According to DFT-PBEsol, the band of the antisymmetric C-H stretch of CH2 bonded to two C (mixed with the antisymmetric C-H stretch of CH3 bonded to C; antisymmetric C-H stretch of CH2 bonded to C and Si; one mode per cell) at the reacting site after the step O-H* + Si(nPr)(OMe)3 → O-Si(nPr)(OMe)2* + MeOH on hydroxylated α-cristobalite SiO₂(101) (single silanols, 4.9 OH/nm²) (cell covering 1.6 square nanometres) (remark: not checked against measurements; the product may have lower forms) has an IR intensity per cell with the field normal to the surface of 0.6 km/mol.